Calculated properties

The initial uptake of bis(ethylcyclopentadienyl)ruthenium after the inhibitor butylamine (100 Pa; a layer with a one-molecule gap in each cell wherever it stays) on bare Ru(0001) versus amorphous Si3N4 with 4.3 NH2 and 4.3 NH per nm² (precursor at 10 Pa) was studied in transition-state theory on optB88-vdW//r2SCAN+rVV10 (no better than guessing on published processes) (remark: r2SCAN+rVV10 missed its lab check on sticking probabilities; first steps on ideal surfaces, not a film's selectivity; one patch of a glass that a learned potential made; the limits are for a further step that takes 1 s or no time; the slab has a lower form; this approach missed its lab check on selectivity; uptake on Ru(0001) may be too high; uptake on Si3N4 is rough), where its lower limit of the common logarithm of the Ru(0001)-to-Si3N4 uptake-rate ratio at 150 °C equals 0.0 and its upper limit of log10 of the uptake rate on Ru(0001) over that on Si3N4 at 150 °C equals 20.6.